r²SCAN predicts that BaGeF6 [R-3, #148] has a minimum germanium–fluorine bond distance d_min of 1.80 Å and a minimum barium–fluorine bond distance d_min of 2.80 Å.